Calculated properties

- CrB-type nickel monoboride, at a pressure of 12 GPa: DFT-PBEsol longest Ni–X distance (X = first-shell neighbor) 2.120 Å, dilatation ΔV/V -3.830 %